First-principles data

ScZr2Pd (I4/mmm) was studied in r2SCAN, where its real dielectric function ε1(633 nm) equals -8.7 and its Im(ε) at 633 nm equals 19.